Computed values

Q: What does TM give for Mg incorporated on the Ti sublattice (Mg$_{Ti}$) in LiNbO3-type ZnTiO$_{3}$ (R3c) (with 12.5% magnesium)?
A: The theoretical widest gap in the density of states around E$_{F}$ is 2.821 eV and the theoretical energy gap between occupied and unoccupied states is 0.000 eV.
As measured, undoped ZnTiO3 (R-3) has a band gap of 3.1 eV.

Q: What does DD-r²SCANH give for La substituting for Ta in GdTaO4 (P2/c) (1 in 4)?
A: The theoretical widest gap in the density of states around E$_{F}$ is 4.298 eV, the theoretical energy gap between occupied and unoccupied states is 1.197 eV, the net spin magnetisation per cell is 26 μB and the largest local magnetic moment (spin contribution) is 6.951 μB.

Q: What does WC give for NaBeP (P$\bar{6}$m2)?
A: The theoretical widest gap in the density of states around E$_{F}$ is 0.676 eV and the theoretical energy gap between occupied and unoccupied states is 0.676 eV.

Q: What does hybrid DFT (HSE06) give for Sb incorporated on the Ca sublattice (Sb$_{Ca}$) in RbCaH$_{2}$F (P4/mmm) (1 out of 6)?
A: The theoretical widest gap in the density of states around E$_{F}$ is 1.520 eV, the theoretical energy gap between occupied and unoccupied states is 1.329 eV, the net spin magnetisation per cell is 1 μB and the largest local magnetic moment (spin contribution) is 0.366 μB.

Q: What does hybrid DFT (HSE06) give for Si incorporated on the As sublattice (Si$_{As}$) in LiSeAsS (Cm) (with 25% silicon)?
A: The theoretical widest gap in the density of states around E$_{F}$ is 0.281 eV and the theoretical energy gap between occupied and unoccupied states is 0.000 eV.

Task: estimate the DFT-PBEsol result for S incorporated on the Cl sublattice (S$_{Cl}$) (4-fold site) in KCdCl$_{3}$ (Imma) (1 out of 18) (remark: doubtful).
Answer: theoretical widest gap in the density of states around E$_{F}$ 1.258 eV

Task: estimate the DFT (r2SCAN) result for RbAuSe (Cmcm).
Answer: theoretical widest gap in the density of states around E$_{F}$ 2.143 eV and theoretical energy gap between occupied and unoccupied states 2.143 eV

Task: estimate the HSE03+SOC result for Cs$_{2}$PdSb$_{2}$ (C2/c).
Answer: theoretical widest gap in the density of states around E$_{F}$ 1.116 eV and theoretical energy gap between occupied and unoccupied states 1.116 eV

Task: estimate the DFT (r2SCAN) result for InGaAs$_{2}$ (P$\bar{4}$m2).
Answer: theoretical widest gap in the density of states around E$_{F}$ 0.336 eV and theoretical energy gap between occupied and unoccupied states 0.336 eV
Experimentally, Ga0.5In0.5As (alloy, F-43m) has a band gap of 0.81 eV.

Task: estimate the hybrid DFT (HSE06) result for P substituting for Sb (site 2 of 3) in In6Ga2As5Sb3 (Cm) (1 in 6).
Answer: theoretical widest gap in the density of states around E$_{F}$ 0.306 eV and theoretical energy gap between occupied and unoccupied states 0.306 eV

Q: What does PBEsol0 give for stannite Cu2HgSiTe4 (I-42m)?
A: The theoretical widest gap in the density of states around E$_{F}$ is 1.493 eV and the theoretical energy gap between occupied and unoccupied states is 1.493 eV.

Task: estimate the DFT (r2SCAN) result for Y$_{2}$Sc$_{3}$InN$_{6}$ (P4mm).
Answer: theoretical widest gap in the density of states around E$_{F}$ 0.593 eV and theoretical energy gap between occupied and unoccupied states 0.593 eV